Sr4TiRuO8 [Cmmm] | DFT (r2SCAN) | Ti 3d PDOS per atom integrated over occupied states 2.0 | mean energy of the filled titanium 3d states measured from the valence band edge -5.05 eV | Ru 4d PDOS per atom integrated over occupied states 5.9 | mean energy of the filled ruthenium 4d states measured from the valence band edge -4.52 eV | O 2p PDOS per atom integrated over occupied states 5.1 | mean energy of the filled oxygen 2p states measured from the valence band edge -4.08 eV